A Mn atom (in CHMnO2; bonded to O, and to 3 O of the surface) of the adsorbed product of the step O-Mn(EtCp)* + HCOOH → O-Mn(O2CH)* + EtCpH (earlier: Mn(EtCp)2 binds at O-H and loses EtCp as EtCpH) on (101)-oriented α-cristobalite SiO2 with a single-silanol surface concentration of 4.9 × 10¹⁴ cm⁻² (coverage 0.61 × 10¹⁴ cm⁻²) was studied in HSE06 ΔSCF on r2SCAN+rVV10 geometries (remark: not checked against measurements; the product may have lower forms; less sure, as electrons probably drifted into a level that the hole pulls down; about the mean of a spin-split line; less sure for a transition metal in a compound), where its core-level Mn 2p3/2 binding-energy shift (relative to Mn bonded to 8 C in gaseous Mn(MeCp)(CO)3) equals 1.78 eV.